With ωB97X-D3(BJ), we obtain for gaseous ZrCl4(NCMe)⁺ (doublet, cation of: (acetonitrile)tetrachlorozirconium) a largest angle subtended at Zr by Cl and N of 146 deg.